Crystal; Symmetry; System; Theory; Calculated band gap [eV]; measured
NiCu2; I4/mmm; in the PtCu2 lattice; r²SCAN; 0.00; -
Cd2SSe; -; sheet; MS2; 0.50; -
Mg3ZnO4; Pm-3m; +0.75% shear strain between [001] and [110]; HSEsol; 4.09; -
lithium tantalate; Pnma; -; HSE06@PBE; 4.56; LiTaO3 (R3c): band gap = 4.7 eV